Computed values

DFT (PBEsol) predicts that MgCd3Pt6Si2 (R3m) has a ΔE_mix vs. R-3m Mg2Pt3Si and R-3m Cd2Pt3Si of -5.859 meV/atom.